When lithium replacing hafnium in Hf2Si (dihafnium silicide) [I4/mcm] (1 in 16) is calculated with PET-OMat-S (machine-learned potential), the energy of substitution is 1.91 eV.
We ran DFT-HSE06 on selenium replacing oxygen (site 3 of 4) in WBa2O5 [Pnma] (1 in 20) (remark: doubtful: it includes the strain energy of another functional's geometry) and found that its energy of substitution is 3.64 eV.